compound  space group  system  theory  result
SrHf2N3  P-3m1  -  r²SCAN  variation of reflectance R with polarisation at 633 nm 40 points; imaginary part of the interband dielectric function averaged over 800–2500 nm 5.1; spectrally averaged (700–1350 nm) volume-normalised absorption of a small nanosphere in water 30.5 μm² per μm³; spectrally averaged (400–700 nm) volume-normalised absorption of a small nanosphere in water 11.7 μm² per μm³
SrLa2B15H2  I4/mmm, #139  -  r²SCAN  variation of reflectance R with polarisation at 633 nm 2 points; imaginary part of the interband dielectric function averaged over 800–2500 nm 13.6; spectrally averaged (700–1350 nm) volume-normalised absorption of a small nanosphere in water 24.8 μm² per μm³; spectrally averaged (400–700 nm) volume-normalised absorption of a small nanosphere in water 7.8 μm² per μm³
Li22Cu7Ge7Te4  R3m  -  r2SCAN+rVV10  variation of reflectance R with polarisation at 633 nm 24 points; CIELAB a* − b* 45
LiPo4Te3  Immm, #71  -  r²SCAN  variation of reflectance R with polarisation at 633 nm 12 points
MgHf2N3  Immm, #71  -  r²SCAN  variation of reflectance R with polarisation at 633 nm 81 points; imaginary part of the interband dielectric function averaged over 800–2500 nm 0.5; spectrally averaged (700–1350 nm) volume-normalised absorption of a small nanosphere in water 20.4 μm² per μm³; spectrally averaged (400–700 nm) volume-normalised absorption of a small nanosphere in water 21.3 μm² per μm³
Sc3PS2  Immm, #71  -  r²SCAN  variation of reflectance R with polarisation at 633 nm 3 points; imaginary part of the interband dielectric function averaged over 800–2500 nm 6.3; spectrally averaged (700–1350 nm) volume-normalised absorption of a small nanosphere in water 23.3 μm² per μm³; spectrally averaged (400–700 nm) volume-normalised absorption of a small nanosphere in water 18.0 μm² per μm³
Ca3NdTbTe2Se3  R3m, #160  -  r2SCAN+rVV10  variation of reflectance R with polarisation at 633 nm 24 points
La2BiHfO4  P4/mmm  -  r²SCAN  variation of reflectance R with polarisation at 633 nm 21 points; imaginary part of the interband dielectric function averaged over 800–2500 nm 0.0; spectrally averaged (700–1350 nm) volume-normalised absorption of a small nanosphere in water 27.6 μm² per μm³; spectrally averaged (400–700 nm) volume-normalised absorption of a small nanosphere in water 4.5 μm² per μm³
Li4Au2InSn  I-42d, #122  -  r²SCAN  variation of reflectance R with polarisation at 633 nm 2 points
Y2BiTe4  Imma, #74  -  r2SCAN+rVV10  variation of reflectance R with polarisation at 633 nm 33 points; imaginary part of the interband dielectric function averaged over 800–2500 nm 2.0; spectrally averaged (700–1350 nm) volume-normalised absorption of a small nanosphere in water 18.6 μm² per μm³; spectrally averaged (400–700 nm) volume-normalised absorption of a small nanosphere in water 15.9 μm² per μm³
NaSn2As2  R-3m, #166  wavelength: 633, thickness: 10  r2SCAN+rVV10  variation of reflectance R with polarisation at 633 nm 11 points
AgPbO2  R-3m  -  r²SCAN  variation of reflectance R with polarisation at 633 nm 6 points; CIELAB a* − b* 1.0
Ca3YO4  Pm-3m, #221  -  r²SCAN  variation of reflectance R with polarisation at 633 nm 0 points; imaginary part of the interband dielectric function averaged over 800–2500 nm 1.0; spectrally averaged (700–1350 nm) volume-normalised absorption of a small nanosphere in water 48.1 μm² per μm³; spectrally averaged (400–700 nm) volume-normalised absorption of a small nanosphere in water 14.2 μm² per μm³
Pt2S5  Pmmm, #47  -  r2SCAN+rVV10  variation of reflectance R with polarisation at 633 nm 9 points
MgSc3CrZr3N8  Pmmm, #47  -  r²SCAN  variation of reflectance R with polarisation at 633 nm 1 points
Cs9Pt3In5  P-6m2, #187  wavelength: 633, thickness: 10  r²SCAN  variation of reflectance R with polarisation at 633 nm 5 points; spectrally averaged (400–700 nm) volume-normalised absorption of a small nanosphere in water 38.4 μm² per μm³; spectrally averaged (700–1350 nm) volume-normalised absorption of a small nanosphere in water 18.3 μm² per μm³; imaginary part of the interband dielectric function averaged over 800–2500 nm 5.4
Cu2ZnBeTe4  I-42m, #121  -  r2SCAN+rVV10  variation of reflectance R with polarisation at 633 nm 32 points
ScZrN2  P63/mmc, #194  wavelength: 633, thickness: 10  PBEsol  variation of reflectance R with polarisation at 633 nm 0 points
Cs6O  I4/mmm, #139  -  r²SCAN  variation of reflectance R with polarisation at 633 nm 24 points; imaginary part of the interband dielectric function averaged over 800–2500 nm 7.3; spectrally averaged (700–1350 nm) volume-normalised absorption of a small nanosphere in water 42.6 μm² per μm³; spectrally averaged (400–700 nm) volume-normalised absorption of a small nanosphere in water 13.9 μm² per μm³
Ca3Y2C10  C2/m, #12  -  r²SCAN  variation of reflectance R with polarisation at 633 nm 36 points; imaginary part of the interband dielectric function averaged over 800–2500 nm 12.8; spectrally averaged (700–1350 nm) volume-normalised absorption of a small nanosphere in water 30.2 μm² per μm³; spectrally averaged (400–700 nm) volume-normalised absorption of a small nanosphere in water 18.5 μm² per μm³
BaMn2Te6  I4/mmm, #139  -  r2SCAN+rVV10  variation of reflectance R with polarisation at 633 nm 66 points
Ca3Sc4O8  R-3m, #166  -  r²SCAN  variation of reflectance R with polarisation at 633 nm 16 points; imaginary part of the interband dielectric function averaged over 800–2500 nm 3.0; spectrally averaged (700–1350 nm) volume-normalised absorption of a small nanosphere in water 45.8 μm² per μm³; spectrally averaged (400–700 nm) volume-normalised absorption of a small nanosphere in water 6.1 μm² per μm³
Ba2C3  I-43d, #220  -  r²SCAN  variation of reflectance R with polarisation at 633 nm 0 points
Ca9Pd  Cmcm, #63  -  r²SCAN  variation of reflectance R with polarisation at 633 nm 5 points; imaginary part of the interband dielectric function averaged over 800–2500 nm 23.7; spectrally averaged (700–1350 nm) volume-normalised absorption of a small nanosphere in water 5.5 μm² per μm³; spectrally averaged (400–700 nm) volume-normalised absorption of a small nanosphere in water 74.1 μm² per μm³
SrCaNi2H6  Fm-3m, #225  -  r²SCAN  variation of reflectance R with polarisation at 633 nm 0 points; imaginary part of the interband dielectric function averaged over 800–2500 nm 3.1; spectrally averaged (700–1350 nm) volume-normalised absorption of a small nanosphere in water 36.0 μm² per μm³; spectrally averaged (400–700 nm) volume-normalised absorption of a small nanosphere in water 16.8 μm² per μm³
Be12SiB6  Cm, #8  -  r²SCAN  variation of reflectance R with polarisation at 633 nm 13 points; CIELAB a* − b* 35
Sr2BiO4  Pbam, #55  -  r²SCAN  variation of reflectance R with polarisation at 633 nm 5 points; CIELAB a* − b* -3.0
Sc11ZrO16  I4/mmm, #139  -  r²SCAN  variation of reflectance R with polarisation at 633 nm 2 points; imaginary part of the interband dielectric function averaged over 800–2500 nm 19.2; spectrally averaged (700–1350 nm) volume-normalised absorption of a small nanosphere in water 26.2 μm² per μm³; spectrally averaged (400–700 nm) volume-normalised absorption of a small nanosphere in water 33.5 μm² per μm³
La2NdTe3  P-62m, #189  -  r²SCAN  variation of reflectance R with polarisation at 633 nm 0 points; CIELAB a* − b* 8.0
NdHf3S6  C2/m  -  r2SCAN+rVV10  variation of reflectance R with polarisation at 633 nm 14 points; imaginary part of the interband dielectric function averaged over 800–2500 nm 3.2; spectrally averaged (700–1350 nm) volume-normalised absorption of a small nanosphere in water 18.8 μm² per μm³; spectrally averaged (400–700 nm) volume-normalised absorption of a small nanosphere in water 14.3 μm² per μm³
KTaO2F  P3121, #152  -  r²SCAN  variation of reflectance R with polarisation at 633 nm 31 points; imaginary part of the interband dielectric function averaged over 800–2500 nm 6.4; spectrally averaged (700–1350 nm) volume-normalised absorption of a small nanosphere in water 32.4 μm² per μm³; spectrally averaged (400–700 nm) volume-normalised absorption of a small nanosphere in water 34.3 μm² per μm³
RaNbO3  P63/mmc, #194  -  r²SCAN  variation of reflectance R with polarisation at 633 nm 9 points